Simulation summary

RbMo2O2F9 [P2/c] | r2SCAN+rVV10 | mean Bader basin volume (Rb) 23.9 Å³ | mean Bader basin volume (Mo) 8.4 Å³ | mean Bader basin volume (O) 16.0 Å³ | mean Bader basin volume (F) 14.2 Å³
HfP2O7 [P21/c] | r2SCAN meta-GGA | mean Bader basin volume (Hf) 9.8 Å³ | mean Bader basin volume (P) 2.8 Å³ | mean Bader basin volume (O) 17.0 Å³
Pd₁₂Pt₃Zn [P4/mmm, tetragonal] | r2SCAN meta-GGA | mean Bader basin volume (Pd) 14.7 Å³ | mean Bader basin volume (Pt) 16.9 Å³ | mean Bader basin volume (Zn) 11.1 Å³
Na₄ScPa₃Te₈ [R3̄m, rhombohedral] | r2SCAN+rVV10 | mean Bader basin volume (Na) 9.9 Å³ | mean Bader basin volume (Sc) 12.5 Å³ | mean Bader basin volume (Pa) 24.3 Å³ | mean Bader basin volume (Te) 45.8 Å³
IrBiAs [P21/c] | r2SCAN meta-GGA | mean Bader basin volume (Ir) 20.2 Å³ | mean Bader basin volume (Bi) 24.1 Å³ | mean Bader basin volume (As) 19.2 Å³
Sr2IrO3 [Immm] | r2SCAN meta-GGA | mean Bader basin volume (Sr) 16.2 Å³ | mean Bader basin volume (Ir) 18.4 Å³ | mean Bader basin volume (O) 13.3 Å³
Sr₂InSbSe₅ [Cmc2₁, orthorhombic] | r2SCAN+rVV10 | mean Bader basin volume (Sr) 19.7 Å³ | mean Bader basin volume (In) 19.6 Å³ | mean Bader basin volume (Sb) 22.3 Å³ | mean Bader basin volume (Se) 33.6 Å³
CeHo3S6 [P21/m] | r2SCAN meta-GGA | mean Bader basin volume (Ce) 19.9 Å³ | mean Bader basin volume (Ho) 15.3 Å³ | mean Bader basin volume (S) 28.2 Å³